DFT-r2SCAN gives SrAs [P-62m, no. 189] a r2SCAN band gap without spin-orbit coupling of 0.34 eV. DFT-HSE06 gives C$_{14}$H$_{22}$Cu$_3$O$_{16}$S$_2$ [P-1, no. 2] a largest sphere-integrated Cu moment magnitude of 0.78 μ_B. DFT-r2SCAN gives La$_9$Ru$_2$Ir$_4$ [P-3c1, no. 165] an electronic density of states at the Fermi level N(E$_F$) of 0.53 per eV per atom. r2SCAN+rVV10 gives AgScI4 [P2/m] a volume of 35 Å³ per atom. r2SCAN+rVV10 predicts that Sr$_3$Mg$_2$Bi$_4$ [C2/m, no. 12] has an interband ε$_2$ at 3 eV of 14 and an interband ε$_2$ at 5 eV of 7.1. r2SCAN+U gives TiVO$_4$ [C2, no. 5] an average QTAIM charge of Ti of 2.41 e, an average QTAIM charge of V of 2.23 e and an average QTAIM charge of O of -1.16 e. DFT-r2SCAN gives BaCaGa2 [Cmcm] a reflectance at 450 nm of 47 %, a reflectance at 550 nm of 52 %, a reflectance at 633 nm of 50 % and a reflectance at 650 nm of 49 %. r2SCAN+U predicts that K$_3$Sc$_3$MoO$_8$ [C2/m, no. 12] has an effective mass of electrons along the crystallographic b axis of 1.2 m₀ and an electron effective mass along c of 12 m₀. DFT-r2SCAN predicts that SrIrSi$_3$ [I4mm, no. 107] has a bare intraband plasma frequency ħω_p of 4.33 eV, a minimum Drude plasma frequency over polarization directions of 4.08 eV, a lowest plasmon energy of 16.39 eV, a LSPR quality factor −ε′/ε″ (λ = 633 nm) of 0.67, a solar absorptance α$_s$ (opaque) of 39 % and a visible light transmittance of a 10 nm film of 32 %. r2SCAN+rVV10 gives Ba$_2$GaAsN [P2$_1$/m, no. 11] a shear modulus of 23.6 GPa, a Young's modulus E of 60.8 GPa, a Poisson ratio (ν) of 0.29, a volumetric mass density of 5.54 g/cm3, a bulk modulus of 47.3 GPa and an A$_U$ of 0.29. DFT-HSE06 predicts that Cr$_3$O(PO$_4$)$_3$ [P2$_1$/m, no. 11] has a theoretical bandgap E$_g$ for a single spin orientation of 4.45 eV. DFT-r2SCAN predicts that MgIrAgZn [F-43m, no. 216] has a reflectance at 450 nm of 52 %, a reflectance at 550 nm of 64 %, a reflectance at 633 nm of 66 % and a reflectance at 650 nm of 65 %. DFT-r2SCAN gives ScPtIn [Pnma, no. 62] a Sc 3d orbital occupancy per atom of 1.7, a normalized first moment of the occupied Sc 3d projected density of states about E$_F$ of -2.33 eV, a Pt 5d orbital occupancy per atom of 9.0, a normalized first moment of the occupied Pt 5d projected density of states about E$_F$ of -3.72 eV, an In 5s orbital occupancy per atom of 1.2 and a normalized first moment of the occupied In 5s projected density of states about E$_F$ of -6.31 eV. DFT-r2SCAN predicts that Zr$_2$Fe$_3$Ga [P6$_3$/mmc, no. 194] has an elastic stiffness constant C$_{11}$ of 252 GPa, an elastic stiffness constant C$_{12}$ of 80.3 GPa, an elastic stiffness constant C$_{13}$ of 66.5 GPa, an elastic stiffness constant C$_{33}$ of 271 GPa and an elastic stiffness constant C$_{44}$ of 57.7 GPa. DFT-r2SCAN gives Ti$_2$Pd$_3$In$_2$ [R-3m, no. 166] an interband ε$_2$ at 3 eV of 17 and an interband ε$_2$ at 5 eV of 8.1. DFT-r2SCAN gives Mg2RuZn [Imm2] an E$_{form}$ of -0.1 eV per atom. DFT-r2SCAN gives Sr$_2$TiGeO$_6$ [Fm-3m, no. 225] an effective mass of electrons of 2.30 m₀. r2SCAN+rVV10 gives C$_6$H$_2$KN$_3$O$_7$ [P2$_1$/m, no. 11] a K 3p orbital occupancy per atom of 6.0, a VBM-referenced center of mass of the occupied K 3p partial DOS of -11.42 eV, a C 2p orbital occupancy per atom of 2.4, a VBM-referenced center of mass of the occupied C 2p partial DOS of -5.20 eV, an O 2p orbital occupancy per atom of 4.4 and a VBM-referenced center of mass of the occupied O 2p partial DOS of -3.55 eV. r2SCAN+SOC predicts that Na$_3$PdIn$_3$O$_8$ [R-3m, no. 166] has a spin splitting ΔE$_{VB}$ of 0.00 meV, a linear-in-k valence-band spin-splitting parameter of 0.00 eV Å, a spin splitting of the conduction band of 0.00 meV and a spin-splitting coefficient α$_{CB}$ of 0.00 eV Å. r2SCAN+SOC predicts that PbAc$_2$Br$_2$ [R-3m, no. 166] has a spin splitting ΔE$_{VB}$ of 0.00 meV, a linear-in-k valence-band spin-splitting parameter of 0.00 eV Å, a spin splitting of the conduction band of 0.00 meV and a spin-splitting coefficient α$_{CB}$ of 0.00 eV Å. DFT-r2SCAN predicts that Cr$_2$CoNi [Pmmm, no. 47] has a shear modulus of 87.2 GPa, a Young's modulus E of 212 GPa, a Poisson ratio (ν) of 0.22, a volumetric mass density of 7.84 g/cm3, a bulk modulus of 119 GPa and an A$_U$ of 1.8. DFT-r2SCAN predicts that BaPt4Si12 [Im-3] has an average Bader volume of Ba of 22.3 Å³, an average Bader volume of Pt of 23.7 Å³ and an average Bader volume of Si of 15.2 Å³. DFT-r2SCAN gives LaCuGa$_2$Al [I-4m2, no. 119] an interband ε$_2$ at 3 eV of 17 and an interband ε$_2$ at 5 eV of 10. DFT-r2SCAN gives BiMg$_2$InO$_6$ [R3, no. 146] a conduction-band effective mass parallel to the ab plane of 0.37 m₀ and an electron effective mass along c of 0.38 m₀.